DFT results

When NaZn<sub>2</sub>AlS<sub>4</sub> (I-42m) is calculated with HSE, the phonon thermal conductivity along a at 300 K from the BTE with HSE06 force constants is 6.75 W m⁻¹ K⁻¹, the HSE06-BTE κ<sub>l</sub> ∥ b at 300 K is 6.75 W m⁻¹ K⁻¹, the phonon thermal conductivity along c at 300 K from Boltzmann transport calculations with the HSE06 hybrid functional is 6.01 W m⁻¹ K⁻¹, the thermal-conductivity-weighted median phonon mean free path at 300 K from HSE06 BTE calculations is 85.2 nm, the mean phonon thermal conductivity κ<sub>ph</sub> at 300 K for isotopically pure material (Boltzmann transport, HSE06) is 6.60 W m⁻¹ K⁻¹ and the fractional four-phonon scattering rate Γ<sub>4</sub>/Γ<sub>tot</sub> of heat-carrying phonons at 300 K from the HSE06 Boltzmann transport equation (BTE) is 11.1 %.